DFT results

Compound  Symmetry  Case  Theory  Remark  Result
third transition state in the aqueous cleavage of the Si-N bond of Si(OH)3-NHSi(OH)3 (a cluster model of silicon nitride) by HO2⁻ (keeping its O-O bond)  -  3 further explicit waters, etchant at 1 mol/L, associative path; at this point: Si-N breaks  ωB97M-V/SMD//B3LYP-D4  -  Si-N Wiberg bond order (bond to the leaving group) 0.23; intrinsic atomic orbital charge on the central Si 1.87 e; intrinsic atomic orbital charge on the leaving N -1.00 e
ruthenium aluminide  Pm-3m  Ru-site Ge at the (110) generalized stacking fault, at the energy maximum along the [001] slip path,  PBEsol on r²SCAN geometries  not checked against measurements; the straight path's top, though a path that relaxes sideways is lower  segregation energy (on the site near the fault that is lowest in r2SCAN, but not in this method, negative if bound) 0.008 eV
gas-phase reaction CF2C(OH)CHC(CF3)OH → CF3C(O)CHC(CF2)OH + H  -  -  PBE0-D3(BJ)  not checked against measurements  reaction enthalpy at 298 K 274.4 kJ/mol; reaction entropy at 298 K and 1 bar 116 J/(mol K)
clean (110) face of GaAs  -  reaction AsH2C(CH3)3(g) → AsHC(CH3)3* + H* (dissociative adsorption; AsHC(CH3)3 goes to the Ga atom and H to the As atom) at two bonded surface atoms (bare Ga and bare As), 1.35 nm² supercell  rev-vdW-DF2//r²SCAN+rVV10  r2SCAN+rVV10 missed its lab check on barriers  activation barrier (from the adsorbed state) 1.16 eV; transition-state energy (relative to the separated reactants) 0.35 eV; reverse barrier 1.01 eV
bare Ir(111)  -  ordered monolayer of the phosphonic acid C12H11O3P (R-PO(OH)2 → RPO3H* + ½ H2, R = biphenyl-4-yl), 3.93 molecules per nm², 2 per cell  BEEF-vdW on rev-vdW-DF2 geometries  not checked against measurements  work function of the uncoated surface 5.73 eV
wurtzite Al0.86B0.14N(0001) film sandwiched between Ti-terminated TiN(111) electrodes under short-circuit conditions  -  rock-salt TiN contacts strained to fit a film 8 cation layers thick, ordered alloy with the less common cation in zigzag chains, single polarization domain  RPBE on r²SCAN+rVV10 geometries  the same calculation in HSE06 missed its lab check; an interface reacted  electron barrier (interface that the polarization points away from) 1.56 eV; electron barrier (interface that the polarization points toward) 1.99 eV; hole barrier (interface that the polarization points away from) 2.99 eV; hole barrier (interface that the polarization points toward) 2.56 eV
clean AlN(000-1)-2×2 with Al adatoms  -  reaction C3H8(g) → CH(CH3)2* + H* (dissociative adsorption; CH(CH3)2 goes to the Al adatom and H to the N rest atom) at an adatom and the nearest rest atom (bare Al and bare N), 1.00 nm² cell  rev-vdW-DF2//r²SCAN+rVV10  r2SCAN+rVV10 missed its lab check on barriers  activation barrier (from the adsorbed state) 1.03 eV; transition-state energy (relative to the separated reactants) 0.50 eV; reverse barrier 2.66 eV
cobalt  P63/mmc  pure shear stress on the (10-10) plane in the [0001] direction  PBEsol  -  volume change (at 10.9% shear strain) 0.7 %; volume change (at 11.4% shear strain) 0.7 %; volume change (at 12.2% shear strain) 0.8 %; volume change (at 14% shear strain) 1.0 %